Calculated properties

We ran DFT (PBE) on ordered Sn<sub>0.5</sub>Si<sub>0.5</sub>O<sub>2</sub> (space group #30) (remark: doubtful: it includes the strain energy of another functional's geometry) and found that its ΔE<sub>mix</sub> vs. Pbcn SnO<sub>2</sub> and Pbcn SiO<sub>2</sub> is 96.34 meV/atom.